First-principles data

| Crystal | Space group | System | Functional | Result |
|---|---|---|---|---|
| Ca2PtPd3Si4 | P-4m2 | - | PBEsol | average DOS within approximately ±0.4 eV of the Fermi level 0.461 states/eV per atom |
| LaPd4Ag2 | I4/mmm | gold dopant on a silver site (Au_{Ag}), sublattice concentration 1/8 | r2SCAN | average DOS within approximately ±0.4 eV of the Fermi level 0.366 states/eV per atom |
| MgMnPd6 | I4mm | neutral Mn-on-Mg antisite, 32-atom cell | PBEsol | average DOS within approximately ±0.4 eV of the Fermi level 0.884 states/eV per atom; spin polarization P close to the Fermi level 9.52 %; total spin moment m_s of the cell 22.86 μB; maximum site-projected spin moment 3.940 μB |
| Cu2Al5 | R-3m | neutral Al vacancy (next to 9 Al and 3 Cu), 49-atom cell | PBEsol | average DOS within approximately ±0.4 eV of the Fermi level 0.353 states/eV per atom |
| Y5Ni2Sn | Fmmm | neutral tin vacancy (V_{Sn}), 32-atom supercell | AM05 | average DOS within approximately ±0.4 eV of the Fermi level 1.079 states/eV per atom |
| LaNbSi3 | P63/mmc | strontium dopant on a lanthanum site (Sr_{La}), sublattice concentration 1/6 | r2SCAN | average DOS within approximately ±0.4 eV of the Fermi level 0.403 states/eV per atom |
| cubic Laves phase TaCr2 | - | lithium dopant on a chromium site (Li_{Cr}), 25% Li substitution | optPBE-vdW | average DOS within approximately ±0.4 eV of the Fermi level 0.957 states/eV per atom |
| PtAlIn3Ga | I212121 | - | PBEsol | average DOS within approximately ±0.4 eV of the Fermi level 0.326 states/eV per atom; G_H 23.71 GPa; Young's modulus (Voigt–Reuss–Hill average) 64.26 GPa; Γ-point frequency of the computational cell's topmost phonon branch 274.6 cm^-1; excess enthalpy over a mechanical mixture of P4/mmm PtAl4Ga and P4/mmm PtIn4Ga 32.51 meV/atom; ν (Hill average) 0.355 |
| SrCuGe | P4/nmm | nickel dopant on a copper site (Ni_{Cu}), sublattice concentration 1/8 | LDA | average DOS within approximately ±0.4 eV of the Fermi level 0.563 states/eV per atom |
| CrAl7 | Fm-3m | - | revTPSS | average DOS within approximately ±0.4 eV of the Fermi level 0.478 states/eV per atom; spin polarization P close to the Fermi level 0.20 %; maximum site-projected spin moment 2.948 μB |
| Ti6CN5 | P-3m1 | - | PBEsol | average DOS within approximately ±0.4 eV of the Fermi level 0.368 states/eV per atom |
| ordered PtS0.25SeTe0.75 | Pm | neutral platinum vacancy (V_{Pt}) (site 4 of 4), 24-atom supercell | r2SCAN+rVV10 | average DOS within approximately ±0.4 eV of the Fermi level 0.330 states/eV per atom |